Simulation summary

With SevenNet-0 (machine-learned potential), we obtain for Al2OSc6 [No. 225] a bulk modulus B0 of 100 GPa.

With PET-MAD-S 1.6 (machine-learned potential), we obtain for GaHf5 [No. 65] a lowest zone-center optical phonon frequency (negative if imaginary) of 92.30 cm⁻¹.

Calculations on the (10-10) surface of In3P2As [P63mc] (7.3 Å film) with mBEEF yield a computed Eg of 1.34 eV.

With r2SCAN, we obtain for the (11-20) surface of Hf4BiAsP2 [P-6m2] (3.7 Å film) a mean nearest-neighbor separation of 2.589 Å, an extent of the slab's atomic coordinates along the surface normal of 3.717 Å and a minimum interatomic distance of 2.518 Å.

With PET-OMAD-S (machine-learned potential), we obtain for ordered AgTaSe2.5S0.5 [No. 8] a maximum phonon frequency at Γ (simulation cell) of 325.0 cm⁻¹ and an enthalpy of mixing ΔH_mix from the Cmcm end members AgTaS3 and AgTaSe3 of 6.418 meV per atom.

With HSE06, we obtain for CdSnYb [No. 189] an electronic density of states near the Fermi level (within about 0.2 eV) of 0.103 states/eV per atom.

With r2SCAN, we obtain for a neutral P_Ga center (site 1 of 2) in ordered In0.25Ga0.5Al0.25P [No. 38] (supercell size: 32 atoms) (remark: doubtful: the moment doesn't fit the electron count, so bands are partly filled on this k-mesh) a total spin magnetic moment of the cell of 0.663 Bohr magnetons and a largest atomic spin magnetic moment of 0.135 Bohr magnetons.

Calculations on CGe2Si2 [No. 44] with SevenNet-l3i5 (machine-learned potential) (remark: doubtful: it relaxed to a cell whose proportions differ from the given one's by over 8%) yield a lowest zone-center optical phonon frequency (negative if imaginary) of 66.89 cm⁻¹.

Calculations on a Mo_Ti center in Pd2TiV5 [No. 115] (1 of 4 replaced) with r2SCAN yield an a of 4.815 Å, a c lattice constant of 4.833 Å, a mean dopant–neighbour distance over the 14 closest atoms of 2.798 Å and a relative change in volume per atom of 0.043 %.

Calculations on ordered Sn0.5Si1.5GeC [No. 42] with MACE-MPA-0 (machine-learned potential) (remark: doubtful: it relaxed to a cell whose proportions differ from the given one's by over 8%) yield a heat of formation of 0.24 eV per atom.

With r2SCAN+SOC, we obtain for a (100) slab of PtSi2 [No. 58] (11.3 Å thick film) a computed Eg of 0.00 eV.

Calculations on Co3Mo3Nb [No. 187] with PBEsol yield an electronic density of states near the Fermi level (within about 0.4 eV) of 1.071 states/eV per atom, a GH of 132.6 GPa, an E_Hill of 342.8 GPa, a maximum phonon frequency at Γ (simulation cell) of 351.6 cm⁻¹, an enthalpy of mixing ΔH_mix from the P6/mmm end members Mo4Co3 and Nb4Co3 of -28.88 meV per atom and a VRH Poisson's ratio of 0.292.

Calculations on Ge3O8Pb [No. 3] with r2SCAN yield a mean nearest-neighbour (NN) distance of lead for a coordination number of 6 of 2.139 Å and a mean nearest-neighbour (NN) distance of germanium for a coordination number of 6 of 1.918 Å.

With r2SCAN+rVV10, we obtain for an As_Se center in ordered WSe0.5Te1.5 [No. 164] (1 of 8 replaced) (remark: doubtful: the moment doesn't fit the electron count, so bands are partly filled on this k-mesh) a total spin magnetic moment of the cell of 0.778 Bohr magnetons and a largest atomic spin magnetic moment of 0.118 Bohr magnetons.

With HSE06, we obtain for a Cu_Ni center in NiV7 [No. 229] (1 of 4 replaced) an electronic density of states near the Fermi level (within about 0.4 eV) of 0.939 states/eV per atom.

Calculations on a (101) slab of AuCoSn4 [No. 123] (14.8 Å thick film) with r2SCAN yield a surface formation energy of 0.51 J/m^2.